Computed values

NbV5 (P-3m1) | BEEF-vdW | D(E) averaged from about 0.2 eV below to about 0.2 eV above E_F: 1.716 states/eV per atom
intermetallic Zr₂TiNi (P4/mmm) | r2SCAN+rVV10 | D(E) averaged from about 0.2 eV below to about 0.2 eV above E_F: 1.013 states/eV per atom | average electron speed at the Fermi level: 2.811 10⁵ m/s
calcium cadmium arsenide (CaCd₂As₂) (I4/mmm), lattice fixed to that of CaAg₂As₂ | PBEsol | D(E) averaged from about 0.2 eV below to about 0.2 eV above E_F: 0.216 states/eV per atom | unscreened plasma energy averaged over polarisation directions: 4.288 eV | ab-plane unscreened plasma frequency: 2.907 eV | intraband plasma frequency ω_p (E ∥ c): 6.185 eV | orientation-averaged ρλ product: 23.98 10⁻¹⁶ Ω m² | basal-plane ρλ: 40.72 10⁻¹⁶ Ω m²
intermetallic Au₅Pb (R32) | LDA (VWN) | D(E) averaged from about 0.2 eV below to about 0.2 eV above E_F: 0.285 states/eV per atom